Simulation summary

Formula  Symmetry  System  Functional  Remark  Result
hydroxylated α-Al2O3(0001) slab bearing 15.3 bridging OH per square nanometer of surface  -  band of the rock of SiH3 bonded to O (the lower in wavenumber of 2 such; one mode per cell) at the reacting site after the step O-H* + SiH3(NSi2H6) → O-SiH3* + disilazane, 1.4 nm² cell  rev-vdW-DF2  such values missed their lab check in r2SCAN+rVV10; the product may have lower forms  harmonic frequency 731 cm⁻¹
otherwise H-covered 3C-SiC(001)-2×1  -  loss peak (mostly the Si-H stretch of SiH bonded to two C and Si) in the infrared difference spectrum (after less before, reacting groups only, field normal to the surface, 20 cm-1 line width) of the step C2H2(g) → C2H2* (at the two atoms of one dimer (bare Si and bare Si)), 1.5 nm² cell  r²SCAN+rVV10  the product may have lower forms  harmonic frequency 2214 cm⁻¹
bare monoclinic HfO2(-111)  -  band of the umbrella of CH3 bonded to Si (3 modes per cell) at the reacting site after the step SiMe3(NMe2) → SiMe3* + NMe2*, 1.3 nm² cell  r²SCAN+rVV10  such values missed their lab check in r2SCAN+rVV10; the product may have lower forms  intensity-weighted band centre (harmonic) 1259 cm⁻¹; harmonic wavenumber ν̃ of the deuterated analogue (D instead of H) 1004 cm⁻¹
Si(100)-(2×1)-H phase with all dimers doubly occupied as H–Si–Si–H  -  band of the Mo-Cl stretch of Cl bonded to Mo (mixed with the motion of the slab's own bonds; one mode per cell) at the reacting site after the step Si-H* + MoCl5 → Si-MoCl4* + HCl, 1.2 nm² cell  GGA-PBEsol  the product may have lower forms; less sure, as it couples to atoms that were held  harmonic frequency 297 cm⁻¹
quartz (SiO2)  P3221, #154  carbon substituting for silicon next to aluminum substituting for silicon (CSi–AlSi), charge -1, C1 symmetry, local vibrational mode: the 4th highest of 5, in a phonon gap  r²SCAN  its lab check passed, but had no case like this  harmonic vibrational frequency 936 cm⁻¹; harmonic frequency with ¹³C substituted for ¹²C at the defect C atom 926 cm⁻¹
gaseous Ga(NH2)  -  name: amidogallium  ωB97X-D3(BJ)  -  harmonic normal-mode frequency no. 1 of 6 counted from the lowest 328 cm⁻¹; harmonic normal-mode frequency no. 2 of 6 counted from the lowest 490 cm⁻¹; harmonic normal-mode frequency no. 3 of 6 counted from the lowest 624 cm⁻¹; harmonic normal-mode frequency no. 4 of 6 counted from the lowest 1553 cm⁻¹; harmonic normal-mode frequency no. 5 of 6 counted from the lowest 3564 cm⁻¹; harmonic normal-mode frequency no. 6 of 6 counted from the lowest 3662 cm⁻¹
α-GaN  -  interstitial nitrogen next to silicon substituting for gallium (N_i–Si_Ga), charge 0, Cs symmetry, local vibrational mode: the 2nd highest of 11  r²SCAN  -  harmonic vibrational frequency 950 cm⁻¹; ν̃_harm (¹⁴N → ¹⁵N at the defect's N) 931 cm⁻¹; harmonic wavenumber for ²⁸Si → ³⁰Si isotopic substitution at the Si atom of the defect 947 cm⁻¹; harmonic frequency with ¹⁵N substituted for ¹⁴N at an N site 1.45 Å from the defect N atom 943 cm⁻¹
β-Si3N4(0001) (NH2: 6.0 nm⁻², NH: 6.0 nm⁻²)  -  loss peak (mostly the bend of NH bonded to two Si) in the infrared difference spectrum (after less before, reacting groups only, field normal to the surface, 20 cm-1 line width) of the step N-H* + MoF6 → N-MoF5* + HF, 1.5 nm² cell  r²SCAN+rVV10  such values missed their lab check in r2SCAN+rVV10; the product may have lower forms  harmonic frequency 1226 cm⁻¹
zinc-blende GaAs  F-43m, #216  vacant gallium site next to boron substituting for gallium (VGa–BGa), charge -3, Cs symmetry, local vibrational mode: the 3rd highest of 3  HSE06 at r²SCAN's lattice  -  harmonic wavenumber for a supercell of 64 lattice sites with single-k-point sampling 461 cm⁻¹
otherwise H-terminated Si0.25Ge0.75(001)-(2×1)  -  band of the antisymmetric Ge-H stretch of GeH3 bonded to Si (4 modes per cell) at the reacting site after the step Ge2H6(g) → GeH3* + GeH3* (at the two atoms of one dimer (bare Si and bare Si)), 2.5 nm² cell  GGA-PBEsol  the product may have lower forms  intensity-weighted band centre (harmonic) 2079 cm⁻¹
hydroxylated m-ZrO2(-111) with 4.5 bridging OH/nm²  -  band of the skeletal bend at Zr bonded to Cl and six O (mixed with the Hf-O stretch of O bonded to Hf and two Zr; bend of OH bonded to Hf and Zr; one mode per cell) at the reacting site after the step O-H* + HfCl4 → O-HfCl3* + HCl, 1.3 nm² cell  GGA-PBEsol  such values missed their lab check in r2SCAN+rVV10; the product may have lower forms  harmonic frequency 639 cm⁻¹
gaseous ZnH(OH)  -  name: hydrido(hydroxo)zinc  ωB97X-D3(BJ)  -  harmonic normal-mode frequency no. 1 of 6 counted from the lowest 473 cm⁻¹; harmonic normal-mode frequency no. 2 of 6 counted from the lowest 489 cm⁻¹; harmonic normal-mode frequency no. 3 of 6 counted from the lowest 668 cm⁻¹; harmonic normal-mode frequency no. 4 of 6 counted from the lowest 715 cm⁻¹; harmonic normal-mode frequency no. 5 of 6 counted from the lowest 2008 cm⁻¹; harmonic normal-mode frequency no. 6 of 6 counted from the lowest 3931 cm⁻¹